Simulation summary

At the r²SCAN level, VCoRuIr (Pmmm) shows a CIELAB lightness L* of 87, a CIE a* of -1, a CIELAB b* of 0.00 and a C* value in CIELAB color space of 1.

According to r²SCAN, Pt₅Ga₂Al (Pbam) has a CIELAB lightness L* of 81, a CIE a* of 2, a CIELAB b* of 5 and a C* value in CIELAB color space of 5.